Formula; Symmetry; Case; Theory; Cell volume per atom [A^3/atom]
Ga3P2As; C2/m; -; DFT-PBEsol; 21.1
Y3CuIn2Al3; P-62m; -; SCAN; 21.5
cubic Hf3GeO8; P-43m, cubic; -; DFT-HSE06; 10.5
tetragonal Pd7In; I4/mmm, tetragonal; +2% axial strain in the [100] direction; GFN1-xTB (tight binding); 15.9
orthorhombic TaNb3AsBi3; Pmm2, orthorhombic; +1.2% axial strain in the [010] direction; DFT-HSE06; 21.3
RbKZn2Bi2; P-3m1; -; DFT (LDA); 32.3
tetragonal CsRbTe; P4/nmm, tetragonal; (001) in-plane biaxial strain of -3%; PET-MAD-S 1.6 (machine-learned potential); 53.2
orthorhombic In2STe2; Imm2, orthorhombic; -; DFT-r2SCAN; 34.0